Crystal; Space group; Method; Result
LaNiZn; Pnma; DFT-r2SCAN; "nearest neighbours (Ni–Zn) 2.56 Å; nearest neighbours (La–Ni) 2.83 Å"
GaCu₂BaSe₄; I4̄2m; DFT-r2SCAN; "nearest neighbours (Ga–Se) 2.41 Å; nearest neighbours (Cu–Se) 2.52 Å; nearest neighbours (Ba–Se) 3.21 Å"
V₂O₄F; Cc; r2SCAN+U; "nearest neighbours (V–O) 1.63 Å; nearest neighbours (V–F) 1.82 Å"
Au₂Cu₅Pd₅; C2/m; DFT-r2SCAN; "nearest neighbours (Pd–Cu) 2.62 Å; nearest neighbours (Cu–Au) 2.66 Å"
Ir₃NiMg₂Ge₄; P4̄m2; DFT-r2SCAN; "nearest neighbours (Ir–Ge) 2.42 Å; nearest neighbours (Ni–Ge) 2.42 Å; nearest neighbours (Mg–Ge) 3.00 Å"
RhAgF₆; Fm3̄m; DFT-r2SCAN; "nearest neighbours (Rh–F) 1.89 Å; nearest neighbours (Ag–F) 2.30 Å"
CaGa2Se2S2; Cccm; DFT-r2SCAN; "nearest neighbours (Ga–S) 2.29 Å; nearest neighbours (Ga–Se) 2.39 Å; nearest neighbours (Ca–Se) 3.07 Å"
Al₁₂La; I4/mmm; DFT-r2SCAN; "nearest neighbours (Al–Al) 2.65 Å; nearest neighbours (La–Al) 3.30 Å"
Au3SbS3; P21/c; r2SCAN+rVV10; "nearest neighbours (Au–S) 2.32 Å; nearest neighbours (Sb–S) 2.46 Å"
C₁₉H₁₅BBrNO₂; P1̄; r2SCAN+rVV10; "nearest neighbours (H–O) 0.99 Å; nearest neighbours (C–H) 1.08 Å; nearest neighbours (C–N) 1.34 Å; nearest neighbours (B–O) 1.36 Å; nearest neighbours (C–C) 1.37 Å; nearest neighbours (C–Br) 1.91 Å"
KBaCrO4; Pnma; r2SCAN+U; "nearest neighbours (Cr–O) 1.69 Å; nearest neighbours (Ba–O) 2.69 Å; nearest neighbours (K–O) 2.75 Å"
Cu₃Mo₂O₁₀H₂; P1̄; r2SCAN+U; "nearest neighbours (O–H) 0.97 Å; nearest neighbours (Mo–O) 1.75 Å; nearest neighbours (Cu–O) 1.93 Å"
Na3Sr2EuBiAs2; Amm2; r2SCAN+rVV10; "nearest neighbours (Na–As) 2.99 Å; nearest neighbours (Na–Bi) 3.07 Å; nearest neighbours (Eu–As) 3.29 Å; nearest neighbours (Sr–As) 3.32 Å"
GaPd₃Sc₄; R3̄m; DFT-r2SCAN; "nearest neighbours (Sc–Pd) 2.81 Å; nearest neighbours (Sc–Ga) 2.89 Å"
MgCu₆OF₁₁; P1; DFT-r2SCAN; "nearest neighbours (Cu–F) 1.86 Å; nearest neighbours (Cu–O) 1.87 Å; nearest neighbours (Mg–F) 1.92 Å"
Y2CrAuC; P4/mmm; DFT-r2SCAN; "nearest neighbours (Cr–C) 1.94 Å; nearest neighbours (Y–C) 2.49 Å; nearest neighbours (Y–Au) 3.16 Å"